## Eu3Al2As4 [C2/c]
r2SCAN+rVV10 results
mean Bader charge (Eu): 1.36 e
mean Bader charge (Al): 2.00 e
mean Bader charge (As): -2.02 e